Computed values

crystal	space group	method	λep (r2SCAN, with any SOC correction)
Zr-Pd-Cu compound ZrPd2Cu	I4/mmm	linear response in r2SCAN	0.19